1. GaFeMgO4 [P4122]: r²SCAN shear modulus G 94 GPa, Young's modulus 241 GPa
2. Lu4Zr3O12 [P-1]: r²SCAN shear modulus G 82 GPa, Young's modulus 212 GPa
3. VSe2 [P-6m2], gap: own, wavelength: 365, period: 100, width: 30, height: 150: r²SCAN+rVV10, with independent particles Re(ñ) of the film at 365 nm 3.77, imaginary refractive index k of the film at 365 nm 2.06
4. Mn3Si [Pm-3n]: r²SCAN ρ_calc 6.28 g/cc, energy above the convex hull of competing phases 111 meV per atom, cohesive energy (E_coh) 3.76 eV per atom, electronic density of states at the Fermi level N(E_F) 0.64 per eV per atom; vs measured: Mn3Si (cubic, Fm-3m): density 6.6 g/cm³ (theoretical density)
5. LiSi2N3 [Cmc21], temperature: 300: HSE06 component of the lattice thermal conductivity tensor along c at 300 K (DFT-HSE06, BTE) 65.84 W/(m K)
6. Ta2CaLiO6F [Imma]: r²SCAN volume per atom 13 Å3/atom
7. TiK2O3 [Cmcm]: derived from AMSET without the carriers' screening of phonons (r²SCAN's bands fitted to HSE06's, with spin-orbit coupling), and from the phonons' Boltzmann equation (r²SCAN+U) p-type zT_max at 300 K using the computed κ_lat 0.018
8. tetragonal PbO: G₀W₀@r²SCAN (with r²SCAN's spin-orbit coupling added) calculated minimum direct band gap (G0W0+SOC) 3.34 eV, calculated G0W0+SOC direct–fundamental gap difference 1.16 eV
9. SnGa2MgN4 [I-42m]: rev-vdW-DF2 volume per atom 13 Å3/atom
10. NbTiC2 [R-3m]: r²SCAN with the coupling to phonons linear specific heat coefficient γ_el (r2SCAN, incl. any SOC correction) 4.49 mJ/(mol K²)
11. ZnIn5O8 [F-43m], (100) surface: r²SCAN E_vac − E_F 3.8 eV
12. VBiSr2O6(110) [Cmc21]: r²SCAN E_surf 0.7 J/m^2
13. YZnAsO [P4/nmm]: r²SCAN+rVV10 ΔH_f -2.1 eV per atom
14. RuNi3Si2 [Pmc21]: r²SCAN bulk modulus 234 GPa
15. Bi3Sb [R3m]: r²SCAN (remark: only rough, in a semimetal) principal plasma energy ratio ħω_p,mid/ħω_p,max 1
16. CuRh4(01-12) [R-3m]: r²SCAN E_vac − E_F 4.9 eV
17. Sc5SbSe5 [C2/m]: the Boltzmann equation for a metal (on r²SCAN's electron-phonon coupling, with PBEsol's spin-orbit correction) electronic mean free path ℓ at T = 300 K from r²SCAN, with any spin–orbit coupling correction included 6.8 nm, electron-phonon resistivity ρ_e-ph at T = 300 K 35.80 μΩ·cm, line resistivity at 8 nm linewidth and 300 K (square cross-section, r2SCAN with any spin-orbit coupling correction) 46.7 μΩ·cm, r2SCAN Drude scattering time τ of electrons at 300 K, including any SOC correction 12.5 fs, ρ_max/ρ_min over directions (r2SCAN, SOC-corrected where applicable) 1.37, phonon-limited resistivity at 300 K along the most conductive direction (r2SCAN, with any spin-orbit correction) 32.00 μΩ·cm
18. KH2PO3S [Cm]: HSE06+D3 net spin moment 0.0 Bohr magnetons per atom
19. SrGeTeO6 [P312]: HSE06 calculated E_g (direct) 5.32 eV
20. Ir3NiO6 [P2/m]: r²SCAN volume per atom 11 Å3/atom
21. MgCu2-type Pt2Ba: the bands' velocities (r²SCAN, with PBEsol's spin-orbit correction) unscreened plasma frequency (r2SCAN, spin-orbit corrected where applicable) 3.17 eV
22. BeMgSe2 [I-42d]: HSE06 lattice contribution to the a-axis thermal conductivity at 300 K (HSE06 + BTE) 20.04 W/(m K), phononic thermal conductivity κ_ph parallel to the crystallographic b axis at 300 K from the BTE at the HSE06 level 20.04 W/(m K), component of the lattice thermal conductivity tensor along c at 300 K (DFT-HSE06, BTE) 17.32 W/(m K), phonon mean free path at 50% cumulative lattice thermal conductivity at 300 K (BTE, HSE06) 122.2 nm, average isotopically pure lattice thermal conductivity at 300 K (BTE, HSE06) 21.09 W/(m K), HSE06-BTE ratio of four-phonon to total scattering for heat-conducting modes at T = 300 K 7.5 %
23. Pb3La5Se [P63/mcm]: r²SCAN maximum on-site magnetic moment 0.19 Bohr magnetons, spontaneous magnetization 0.04 T, unsigned degree of spin polarisation at E_F 80 %, energy of the lowest non-ferromagnetic order relative to the ferromagnetic state 13 meV per magnetic atom
24. Mn2Na3SbO6 [C2/m], start: HSE06: spin-polarised G₀W₀@HSE06 E(lowest unoccupied d) − E_CBM (G₀W₀/HSE06) 3.60 eV